Calculated properties

Compound  Space group  Case  Theory  Remark  Result
cubic yttrium oxide  -  Y-site Cu, charge +1, spin 1/2, on the Y site with 6 O at a mean 2.28 Å, about C1 symmetry, nucleus: O with 1 Cu at 1.90 Å and 3 Y at 2.29 to 2.41 Å, 3.09 Å from the atom with the most spin  HSE06  -  ¹⁷O isotropic hyperfine coupling constant -2.31 MHz; electron–nuclear dipolar coupling constant T for ¹⁷O (A∥ = A_iso + 2T) -3.34 MHz; e²qQ/h for ¹⁷O -7.02 MHz; electric field gradient asymmetry parameter 0.22; Voronoi spin population of the atom 0.018 electrons; Np↑ − Np↓ in the atom's PAW sphere 0.017 electrons
alpha-alumina  R3̄c  Al-site Na, charge -1, spin 1/2, about C1 symmetry, nucleus: O with 4 Al at 1.87 to 2.00 Å, 2.78 Å from the atom with the most spin  PBEsol on HSE06 geometries  -  ¹⁷O isotropic hyperfine coupling constant -1.60 MHz; electron–nuclear dipolar coupling constant T for ¹⁷O (A∥ = A_iso + 2T) -4.31 MHz; e²qQ/h for ¹⁷O 1.79 MHz; Voronoi spin population of the atom 0.025 electrons
rutile (titanium dioxide)  -  Ti-site Ru, charge +3, spin 1/2, about Cs symmetry, nucleus: O with 3 Ti at 1.93 to 2.03 Å, 3.56 Å from the atom with the most spin, mean of 2 alike  r²SCAN on HSE06 geometries  in a test radical the isotropic part was over 25% off the all-electron value  ¹⁷O isotropic hyperfine coupling constant -1.72 MHz; electron–nuclear dipolar coupling constant T for ¹⁷O (A∥ = A_iso + 2T) -1.91 MHz
monoclinic hafnium oxide  -  Hf-site Ta complexed with Hf-site Y, charge -1, spin 1/2, about C1 symmetry, nucleus: O with 3 Hf at 2.11 to 2.28 Å and 1 Ta at 2.21 Å, 2.21 Å from the atom with the most spin  DD-PBE0 on HSE06 geometries  -  ¹⁷O isotropic hyperfine coupling constant 0.32 MHz; electron–nuclear dipolar coupling constant T for ¹⁷O (A∥ = A_iso + 2T) -3.93 MHz; Voronoi spin population of the atom 0.040 electrons
cubic MgO (magnesium oxide)  Fm3̄m  O-site F complexed with Mg-site Sc, charge +1, spin 1/2, about C2v symmetry, nucleus: O with 5 Mg at 2.04 to 2.13 Å and 1 Sc at 2.20 Å, 2.2 Å from the atom with the most spin, mean of 2 alike  DD-PBE0 on HSE06 geometries  -  ¹⁷O isotropic hyperfine coupling constant -0.01 MHz; electron–nuclear dipolar coupling constant T for ¹⁷O (A∥ = A_iso + 2T) -4.73 MHz; e²qQ/h for ¹⁷O -0.49 MHz; Voronoi spin population of the atom 0.042 electrons
sinoite (disilicon dinitride oxide)  -  Si-site B complexed with Si-site B, charge -1, spin 1/2, about C1 symmetry, nucleus: O with 2 Si at 1.62 to 1.63 Å, 2.82 Å from the atom with the most spin  HSE06  -  ¹⁷O isotropic hyperfine coupling constant -3.64 MHz; electron–nuclear dipolar coupling constant T for ¹⁷O (A∥ = A_iso + 2T) -3.08 MHz; e²qQ/h for ¹⁷O -5.54 MHz; electric field gradient asymmetry parameter 0.09; Voronoi spin population of the atom 0.016 electrons; l = 0 projected spin population in the atom's PAW sphere 0.001 electrons
α-quartz silica  -  Si-site Ge complexed with an interstitial Na atom, charge 0, spin 1/2, about C1 symmetry, nucleus: O with 1 Si at 1.60 Å, 1 Ge at 1.84 Å and 1 Na at 2.34 Å, 1.84 Å from the atom with the most spin  HSE06  this charge is never the stable one  ¹⁷O isotropic hyperfine coupling constant -21.2 MHz; electron–nuclear dipolar coupling constant T for ¹⁷O (A∥ = A_iso + 2T) -4.33 MHz; e²qQ/h for ¹⁷O -5.60 MHz; electric field gradient asymmetry parameter 0.65; Voronoi spin population of the atom 0.025 electrons; l = 0 projected spin population in the atom's PAW sphere 0.002 electrons
c-indium oxide  -  In-site Zn complexed with an interstitial F atom, charge -1, spin 1/2, on the In site with 6 O at a mean 2.18 Å, about C1 symmetry, nucleus: O with 1 Zn at 2.01 Å and 2 In at 2.20 to 2.27 Å, with the most spin  HSE06  -  ¹⁷O isotropic hyperfine coupling constant -52.5 MHz; electron–nuclear dipolar coupling constant T for ¹⁷O (A∥ = A_iso + 2T) -130 MHz; e²qQ/h for ¹⁷O -13.6 MHz; electric field gradient asymmetry parameter 0.08; Voronoi spin population of the atom 0.873 electrons; l = 0 projected spin population in the atom's PAW sphere 0.013 electrons
ordered Hf₀.₅Zr₀.₅O₂  Pc  Hf-site Ga complexed with Hf-site Y, polar orthorhombic phase, Hf and Zr in alternate (001) planes, charge -1, spin 1/2, about C1 symmetry, nucleus: O with 2 Hf at 2.05 to 2.14 Å and 1 Zr at 2.16 Å, 4.98 Å from the atom with the most spin  DD-PBE0 on HSE06 geometries  a lower, rearranged state exists  ¹⁷O isotropic hyperfine coupling constant -3.33 MHz; electron–nuclear dipolar coupling constant T for ¹⁷O (A∥ = A_iso + 2T) -3.70 MHz; e²qQ/h for ¹⁷O 1.22 MHz; Voronoi spin population of the atom 0.021 electrons
m-zirconia  -  O-site C complexed with O-site N, charge +2, spin 1/2, on the O site with 3 Zr at a mean 2.09 Å and the O site with 3 Zr at a mean 2.09 Å, about C1 symmetry, nucleus: O with 3 Zr at 2.08 to 2.18 Å, 2.64 Å from the atom with the most spin  PBEsol on HSE06 geometries  -  ¹⁷O isotropic hyperfine coupling constant -0.40 MHz; electron–nuclear dipolar coupling constant T for ¹⁷O (A∥ = A_iso + 2T) -2.41 MHz; e²qQ/h for ¹⁷O 0.59 MHz; Voronoi spin population of the atom 0.019 electrons
beta-Ga2O3  C2/m  Cd on Ga's site, charge +1, spin 1, on the Ga site with 6 O at a mean 2.00 Å, about Cs symmetry, nucleus: O with 2 Ga at 1.83 Å and 1 Cd at 2.06 Å, 3.14 Å from the atom with the most spin  PBEsol on HSE06 geometries  -  ¹⁷O isotropic hyperfine coupling constant -18.1 MHz; electron–nuclear dipolar coupling constant T for ¹⁷O (A∥ = A_iso + 2T) -11.6 MHz; e²qQ/h for ¹⁷O 7.83 MHz; Voronoi spin population of the atom 0.145 electrons
tetragonal germanium dioxide  -  oxygen divacancy, charge +1, spin 1/2, about C2h symmetry, nucleus: O with 3 Ge at 1.87 to 1.88 Å, 4.36 Å from the atom with the most spin, mean of 4 alike  DD-PBE0 on HSE06 geometries  -  ¹⁷O isotropic hyperfine coupling constant -5.05 MHz; electron–nuclear dipolar coupling constant T for ¹⁷O (A∥ = A_iso + 2T) -0.75 MHz; e²qQ/h for ¹⁷O 7.91 MHz; Voronoi spin population of the atom 0.004 electrons
tetragonal SrTiO3  I4/mcm  vanadium (V, which isn't a vacancy) on Ti's site, charge 0, spin 1/2, about C1 symmetry, nucleus: O with 1 V at 1.94 Å, 1 Ti at 1.95 Å and 2 Sr at 2.64 to 2.67 Å, 1.94 Å from the atom with the most spin  PBEsol on HSE06 geometries  some of the distortion may be the host's own  ¹⁷O isotropic hyperfine coupling constant 3.46 MHz; electron–nuclear dipolar coupling constant T for ¹⁷O (A∥ = A_iso + 2T) -3.24 MHz; e²qQ/h for ¹⁷O -1.74 MHz; Voronoi spin population of the atom 0.018 electrons
HfSiO4  I41/amd  Cu on Hf's site, charge -2, spin 1/2, about C2v symmetry, nucleus: O with 1 Si at 1.61 Å, 1 Cu at 2.11 Å and 1 Hf at 2.17 Å, 2.11 Å from the atom with the most spin, mean of 2 alike  PBEsol on HSE06 geometries  -  ¹⁷O isotropic hyperfine coupling constant -37.7 MHz; electron–nuclear dipolar coupling constant T for ¹⁷O (A∥ = A_iso + 2T) -8.45 MHz; Voronoi spin population of the atom 0.051 electrons